SrMo6PS7 (space group R-3), far pair / DFT-LDA (remark: doubtful: it includes the strain energy of another functional's geometry) / interaction energy of the pair (negative for attraction): -0.150 eV
Cu<sub>2</sub>HgGeSe<sub>2</sub>Te<sub>2</sub> (space group Fmm2), neutral selenium antisite on the germanium site, 32-atom host supercell, chemical potentials taken from the elemental phases / DFT (PBEsol) / formation energy: 1.37 eV
Ba4SiGeTe8 (space group Pm) / HSE06 hybrid DFT / volume: 38.4 Å³/atom
Ba<sub>5</sub>GaSi<sub>2</sub> (space group I4/mcm), neutral barium vacancy defect (13-fold site), 32-atom host supercell, chemical potentials taken from the elemental phases / HSE06 hybrid DFT (remark: doubtful: it includes the strain energy of another functional's geometry) / formation energy: 1.52 eV
Rh<sub>2</sub>PdSi<sub>2</sub>(101) surface (space group P4/mbm), 10.3 Å thick film / r²SCAN+D3(BJ)-ATM / density of states within about 0.2 eV of the Fermi level: 0.428 states/eV per atom
Ruddlesden-Popper strontium orthotitanate(001) surface, 6.3 Å thick film / HSEsol / computed smallest direct gap: 3.532 eV
Sc<sub>6</sub>IrO<sub>12</sub> (space group R-3) / HSE06 hybrid DFT / elastic constant C44: 99.17 GPa / largest spin moment on one atom: 1.464 μB / Poisson's ratio (Hill average): 0.308 / longitudinal speed of sound in a polycrystal: 7.465 km/s / transverse speed of sound in a polycrystal: 3.928 km/s / elastic Debye temperature: 583.4 K
Hf<sub>2</sub>GaN (space group R-3m), lead-on-hafnium substitution, on 1 of 14 sublattice sites / HSE06 hybrid DFT (remark: doubtful: it includes the strain energy of another functional's geometry) / substitution energy: 3.32 eV
Sr<sub>2</sub>InSn (space group P2<sub>1</sub>/m), lanthanum-on-strontium substitution (next to 4 In and 3 Sn), on 1 of 16 sublattice sites / HSE06 hybrid DFT / density of states within about 0.4 eV of the Fermi level: 0.402 states/eV per atom
MgMn<sub>2</sub>Cl<sub>6</sub> (space group C2/m), neutral magnesium vacancy defect, 36-atom host supercell, chemical potentials taken from the elemental phases / rVV10 (remark: not the ground state) / formation energy: 4.76 eV
VCr<sub>2</sub>Mn(110) surface (space group F-43m), 6.0 Å thick film / rMS-RPBEl (remark: doubtful: the run may have ended in a false, metastable or unconverged electronic or spin state) / net magnetic moment: 1.46 μB/atom
Ti<sub>3</sub>Zn<sub>2</sub>N(001) surface (space group P4<sub>1</sub>32), 5.1 Å thick film / HSE06 hybrid DFT (remark: doubtful: it includes the strain energy of another functional's geometry) / surface energy: 2.23 J/m2
CaCuAs (space group P-6m2), (11-20) surface, 4.1 Å film / mBEEF / electron affinity: 3.18 eV
wolframite-type gallium tantalate(001) surface (space group P2/c), 5.0 Å thick film / r2SCAN meta-GGA / computed smallest direct gap: 3.451 eV
MnFeNi<sub>6</sub> (space group P4/mmm), cobalt-on-nickel substitution (site 5 of 5), 8.33% Co-doped / DFT (PBEsol) / density of states within about 0.4 eV of the Fermi level: 0.953 states/eV per atom / spin polarisation near the Fermi level: -11.30 % / net spin moment of the cell: 19.92 μB / largest spin moment on one atom: 3.132 μB
CsRbY2Se4 (space group P-6m2) / DFT (PBEsol) / computed widest gap near the Fermi level: 1.779 eV / computed gap between filled and empty levels: 1.779 eV